Computed values

1. OH-terminated amorphous Ta2O5 (4.7 OH nm⁻²), reaction [C4H9S]* + MoO2Cl2 → Cl* + [C4H9S]MoO2Cl at a full inhibitor layer of butanethiol (bound by BuSH + OH* → C4H9S* + H2O; 3.1 per nm²), 1.27 nm² supercell: r2SCAN+rVV10 (remark: an unconfirmed saddle; one patch of a glass that a learned potential made; the slab has a lower form) Bader charge of the reacting Ta atom at the transition state 3.00 e, Bader charge of the reacting S atom at the transition state -0.40 e, Bader charge of the reacting Mo atom at the transition state 2.39 e, Bader charge of the reacting Cl atom at the transition state -0.64 e